Within v2-sregTM, HfZrV2Se8 [P2/m] (at 4 GPa) is found to have a net magnetic moment μ of 0.18 Bohr magnetons per atom.

Fe5Al4Si [P4/mmm] was studied in HSE06, where its net magnetic moment μ equals 0.28 Bohr magnetons per atom.

ClGdS [P4/nmm, tetragonal] was studied in TASK, where its net magnetic moment μ equals 2.33 Bohr magnetons per atom.

rutile VO2 [P42/mnm] was studied in optB86b-vdW, where its net magnetic moment μ equals 0.33 Bohr magnetons per atom.

Within r2SCAN, CrIr3 [P6_3/mmc, hexagonal] (+0.75% uniaxial strain along [0001]) is found to have a net magnetic moment μ of 0.24 Bohr magnetons per atom.

Within PBEsol, F3Pu [P6_3/mmc, hexagonal] (+2.4% uniaxial strain along [11-20], other dimensions held) is found to have a net magnetic moment μ of 1.25 Bohr magnetons per atom.

CoMnNi3Pt4 [Imm2, orthorhombic] (+3% biaxial strain in the (001) plane) was studied in r2SCAN, where its net magnetic moment μ equals 1.04 Bohr magnetons per atom.

Within LDA, Cu2FeGa [Fm-3m, cubic] (at 6 GPa) is found to have a net magnetic moment μ of 0.60 Bohr magnetons per atom.

Within optPBE-vdW, B2Ce2CuRh5 [I4/mmm, tetragonal] is found to have a net magnetic moment μ of 0.08 Bohr magnetons per atom.

CrAu5 [Pm] was studied in HSEsol, where its net magnetic moment μ equals 0.00 Bohr magnetons per atom.

Within rVV10+U, MoNiO4 [Cmcm, orthorhombic] (spins up-down-up-down) is found to have a net magnetic moment μ of 0.00 Bohr magnetons per atom.

GdGe2Zn2 [I4/mmm, tetragonal] was studied in r2SCAN, where its net magnetic moment μ equals 1.42 Bohr magnetons per atom.

CaTiF5 [C2/c] was studied in N12, where its net magnetic moment μ equals 0.14 Bohr magnetons per atom.

ClNRe [P4/nmm, tetragonal] was studied in r2SCAN, where its net magnetic moment μ equals 0.33 Bohr magnetons per atom.

Ce2In2La [Imm2, orthorhombic] (+0.8% uniaxial strain along [100]) was studied in r2SCAN, where its net magnetic moment μ equals 0.38 Bohr magnetons per atom.

Hg5CrNi2O8 [P4/mmm] was studied in PBEsol (remark: doubtful: it relaxed to a cell whose proportions differ from the given one's by over 8%), where its net magnetic moment μ equals 0.24 Bohr magnetons per atom.